Computed values

compound, case, functional, remark, C_Q(¹⁷O) [MHz]
amorphous oxide with a metal composition of In:Ga:Zn = 2:3:1, "O atom (bonded to 2 Ga and 1 Zn at 1.83 to 2.09 Å), sample 7, generated by quenching, no defect introduced", r²SCAN with semicore states, such values missed their lab check; a learned potential made the glass, 5.15
amorphous gallium zinc oxide with an atomic Ga:Zn ratio of 2:1, "O atom (bonded to 2 Ga and 1 Zn; 2.80 Å from the defect) at interstitial H (charge +1; as a hydroxyl; nearest metals Ga at 2.2 Å, Ga at 2.4 Å, Ga at 2.6 Å, Ga at 3.1 Å and Zn at 3.3 Å)", LAK on r²SCAN geometries, such values missed their lab check; a learned potential made the glass, 4.04